Computed values

[rev-vdW-DF2] Na1 O3 Ta1 [R3c, #161], (11-20) surface, 8.2 Å slab (remark: doubtful: it includes the strain energy of another functional's geometry): surface energy = 1.43 J/m^2
[PBE+D3(BJ)] Ga2TeSe [R3m], sheet, 1 layer: average nearest-neighbor distance = 2.519 Å, height difference Δz between the highest and lowest atoms = 4.919 Å, lattice constant a = 3.933 Å
[DFT (PBE)] GaAlN2 [P3m1], (11-20) surface, 9.5 Å film: electron affinity (EA) = 3.58 eV
[DFT (PBE)] 2H-Au, (0001) surface, 12.2 Å slab: E_vac − E_F = 5.29 eV [measured: Au (Fm-3m): work function 5.2 eV (approximate value)]